First-principles data

When a surface N atom (bonded to Si, and to Mo of the adsorbate; accepting an H bond from N; level with the adsorbate-free surface's top heavy atom) beside the adsorbed product of the step N-H* + MoCl5 → N-MoCl4* + HCl on β-Si3N4(0001) slab terminated by 6.0 NH2 and 6.0 NH per square nanometer of surface (at a coverage of 0.67/nm²) is calculated with r²SCAN on r²SCAN+rVV10 geometries (remark: the product may have lower forms), the Bader charge of N (ground state) is -1.42 e and the Bader charge of N (with the core hole, counting its charge) is -1.22 e.